First-principles data

Calculations on Cs3Ag2Cl3IBr [I-4m2, tetragonal] with LAK (remark: doubtful: it includes the strain energy of another functional's geometry) yield an energy of formation of -1.58 eV per atom.
Calculations on MgHfZrZn [P4mm, tetragonal] with r2SCAN yield a lattice constant a of 3.119 Å, a lattice constant c of 8.289 Å, a density of 7.403 g/cm³, a mean distance to the nearest neighbour of 2.920 Å and a shortest distance between two atoms of 2.807 Å.
Calculations on Sr3CaSn2O8 [Amm2, orthorhombic] with SevenNet-l3i5 (machine-learned potential) yield a volume of 15.1 Å³ per atom.
With r²SCAN+SOC, we obtain for the Au2SnBi2 (0 1 0) surface [P2_1/m, monoclinic] (4.3 Å thick film) (remark: doubtful: it includes the strain energy of another functional's geometry) a surface energy of 0.29 J/m².
With r²SCAN+rVV10, we obtain for the Mn2SnF6 (11-20) surface [P-31m, trigonal] (8.3 Å thick film) (remark: doubtful: it includes the strain energy of another functional's geometry) a surface energy of 0.42 J/m².
With r2SCAN, we obtain for V_{Ge}^0 (next to 4 Ge) in Ge3Si2 [I4_1/amd, tetragonal] (supercell of 30 atoms) a mean outward shift of the defect site's first shell of neighbours of -0.197 Å and a largest shift of a host atom of 0.201 Å.
With WC, we obtain for Ba3SrPo4 [Pm-3m, cubic] a mean electron mass of 0.35 electron masses.
Calculations on the Ta4Ru (1 1 0) surface [I4/m, tetragonal] (5.1 Å thick film) with r²SCAN+D3(BJ)-ATM yield a surface energy of 3.65 J/m².
Calculations on ZrTiCoPd [P4mm, tetragonal] with EAM (force field) (remark: doubtful: it relaxed to a cell whose proportions differ from the given one's by over 8%) yield a lowest optical phonon at the zone centre (negative if imaginary) of 128.2 cm⁻¹.
Calculations on the (10-10) surface of CePd2In [P63/mmc] (8.0 Å film) with HSE12s (remark: doubtful) yield a work function of 3.37 eV.
Calculations on Pb_{Al} (site 1 of 2) in In4Al2P3As3 [P3m1, trigonal] (1 of 8 replaced) with HSEsol yield a calculated gap between filled and empty levels of 0.000 eV.
Calculations on Sc4ZrPd5 [P4/mmm, tetragonal] with HSE12 yield a density of states within about 0.4 eV of the Fermi level of 0.521 states/eV per atom.